wurtzite AlN (P63mc), Ga on Al's site next to interstitial N, charge -3 by DFT (r2SCAN) (remark: such values missed their lab check) -> N 1s XPS binding energy shift from the pristine host (initial-state approximation, one atom 1.4 Å away from the defect center) -3.64 eV, initial-state chemical shift of the N 1s binding energy with respect to the defect-free host, averaged over 2 atoms located 1.7 Å from the center of the defect -1.96 eV, N 1s XPS binding energy shift from the pristine host (initial-state approximation, one atom 2.7 Å away from the defect center) -1.61 eV, N 1s XPS binding energy shift from the pristine host (initial-state approximation, one atom 2.9 Å away from the defect center) -3.64 eV, initial-state N 1s ΔBE referenced to the defect-free host (1 atom, distance to defect center 3.0 Å, algebraic minimum over 2 nonequivalent sites at that distance) -1.12 eV, N 1s BE(defective) − BE(pristine), initial state only, single atom, higher-valued of 2 kinds of site at 3.0 Å from the defect centre -1.03 eV